DFT results

Calculations on SiH2CH3 adsorbed on Ni/Si-terminated NiSi(111) precovered with 5.2 CH3 per nm² (1.16 nm² cell) with rev-vdW-DF2 yield a Bader charge on the adsorbate (net) of -0.01 e, a ΔWF on adsorption of -0.16 eV and a highest unscaled harmonic adsorbate frequency ω_max of 3038 cm-1.
With r²SCAN+rVV10, we obtain for adsorption system of B₂H₆ on hydroxylated HfO₂(001) (monoclinic phase), 7.6 bridging OH nm^-2 (undissociated, 0.95 molecules/nm²) (remark: at best metastable, as a reacted form is lower in r2SCAN+rVV10) a shortest H_ads–Hf_surf bond distance of 2.54 Å and a largest B-H bond length change upon adsorption of 0.010 Å.
With RPBE on r²SCAN+rVV10 geometries, we obtain for a zero-bias MIM junction of FE Hf₀.₅Zr₀.₅O₂(001) (Pca2_1) with W(110) on both sides (8 cation planes thick, ordered alloy, bcc W strained to fit the film, abrupt single-domain model, polarization counted from cubic fluorite, with Zr in place of all the outermost cations at its top interface, polarized away from the top interface) (remark: not checked against measurements) an n-type Schottky barrier shift at the top interface with respect to the stoichiometric case of 0.05 eV.
With LAK on r²SCAN geometries, we obtain for an O atom (bonded to 3 Ga; 2.16 Å from the defect) at an O vacancy (charge +2; the missing O was bonded to 3 Ga; nearest metals Ga at 2.2 Å, Ga at 2.3 Å, Ga at 2.4 Å, Ga at 2.9 Å and Ga at 3.3 Å) in amorphous Ga-Zn oxide (Ga:Zn = 5:1) (remark: such values missed their lab check; a learned potential made the glass) an electric quadrupole coupling constant C_Q of the O-17 nucleus of 5.86 MHz.